Simulation summary

Crystal  Symmetry  Case  Functional  Remark  Result
monoclinic HfO2  P21/c  W on Hf's site next to a vacancy of O, charge -1, spin 3/2, on the O site with 3 Hf at a mean 2.08 Å, about C1 symmetry, nucleus: Hf with 7 O at 2.05 to 2.25 Å, 3.31 Å from the atom with the most spin  HSE06  -  Voronoi spin population of the atom 0.015 electrons; s contribution to the site's PAW-sphere spin magnetisation 0.001 electrons; Nd↑ − Nd↓ in the atom's PAW sphere 0.011 electrons
monoclinic zirconium dioxide  P2₁/c, #14  F_O–Ga_Zr complex, charge -1, spin 1/2, on the O site with 3 Zr at a mean 2.09 Å, about C1 symmetry, nucleus: O with 3 Zr at 2.10 to 2.20 Å and 1 Ga at 2.27 Å, 2.27 Å from the atom with the most spin  HSE06  this charge is never the stable one  ¹⁷O HFC principal value Aii (lowest in magnitude) -79.6 MHz; ¹⁷O principal hyperfine coupling constant (middle by magnitude) -80.0 MHz; ¹⁷O HFC principal value Aii (greatest in magnitude) -98.2 MHz; core contribution to the ¹⁷O Fermi contact term 3.59 MHz
amorphous Ga-Zn oxide (Ga:Zn = 2:1)  -  O atom (bonded to 1 Ga and 2 Zn at 1.81 to 1.94 Å), defect-free, quenched sample 4  r2SCAN  such values missed their lab check; a learned potential made the glass  C_Q (e²qQ/h) of ¹⁷O 5.20 MHz; asymmetry ηQ of the quadrupole coupling tensor 0.70
a-SiO₂ with OH coverage of 4.1 nm⁻²  -  Ti atom (in Br2Ti; bonded to 2 Br, and to 2 O of the surface) of the adsorbed product of the step O-H* + O-TiBr3* → (O)2TiBr2* + HBr (earlier: TiBr4 binds at O-H and loses Br as HBr), coverage 0.69 per nm²  HSE06 ΔSCF on r2SCAN+rVV10 geometries  not checked against measurements; one small patch, and a learned potential made the glass; the surface is metastable, as it has a lower form; the product may have lower forms; less sure for a transition metal in a compound  Ti 2p3/2 chemical shift referenced to the titanium atom bonded to 4 Br in the free TiBr₄ molecule -0.26 eV
gaseous GaCl(AsH3)  -  name: (arsine)chlorogallium  binary-encounter-Bethe (BEB) theory on G0W0 levels//ωB97X-D3(BJ)  not checked against measurements  electron-impact total ionization cross section (TICS) at 10 eV 0.160 Å²; electron-impact total ionization cross section (TICS) at 12 eV 1.01 Å²; electron-impact total ionization cross section (TICS) at 15 eV 3.07 Å²; electron-impact total ionization cross section (TICS) at 20 eV 6.32 Å²; electron-impact total ionization cross section (TICS) at 30 eV 10.1 Å²; electron-impact total ionization cross section (TICS) at 50 eV 12.5 Å²
rutile SnO2  P42/mnm  Ag migration by the interstitial mechanism, path: the lowest for long-range travel along one line, charge +1  r2SCAN  not checked against measurements  activation energy for migration under hydrostatic strain, volume change -1.5% 0.139 eV; activation energy for migration under hydrostatic strain, volume change +1.5% 0.091 eV; activation energy for migration under -2% biaxial strain in the (001) plane 0.174 eV; activation energy for migration under +2% biaxial strain in the (001) plane 0.059 eV; Em under [100] uniaxial stress at -1% strain (most favourable orientation) 0.113 eV; Em under [100] uniaxial stress at +1% strain (most favourable orientation) 0.101 eV
hydrogen-passivated (2×1) reconstruction of the germanium (001) surface, outside the reaction site  -  reaction C3H7* → H* + C3H6(g) (β-hydride elimination; the group's β H atom goes to the Ge atom that bore the alkyl) at the two atoms of one dimer (Ge-C3H7 and Ge-H), 2.56 nm² cell  transition-state theory on RPBE//r2SCAN+rVV10  not checked against measurements  lg(k/s⁻¹) at 300 °C -11.7; lg(k/s⁻¹) at 400 °C -7.9; lg(k/s⁻¹) at 500 °C -5.1
elementary step SiH₃N(CH₃)₂* → N(CH₃)₂* + SiH₃* over the Si termination of NbSi₂(10-12) covered by an additional 13.7 Si atoms per nm²  -  1.53 nm² cell  RPBE//rev-vdW-DF2  the surface itself rearranges; the layer has a lower arrangement that the search missed  Ea from the adsorbed reactant 0.55 eV